DFT results

With r2SCAN+rVV10 shifted to the HSE06 gap, we obtain for C10H10FNO3S [P-1] a calculated energy difference ΔE (absorption onset minus band gap) of 0.01 eV, a direct absorption onset at α = 10 μm⁻¹ of 4.14 eV, an absorption coefficient at 589 nm from direct transitions of 0.00 per μm and a maximum theoretical PV efficiency for a 0.5-micrometer-thick absorber (direct absorption only) of 11.0 %.